DFT results

1. CoTi2V2 (space group I4/mmm): r2SCAN meta-GGA volume 13.9 Å3/atom
2. AuCu9Pt2 (space group P4/mmm): r2SCAN meta-GGA volume 12.7 Å3/atom
3. La2NiIr3Al4 (space group P-4m2): r2SCAN meta-GGA volume 18.6 Å3/atom
4. AsKNaRb (space group P-3m1): r2SCAN+rVV10 volume 33.3 Å3/atom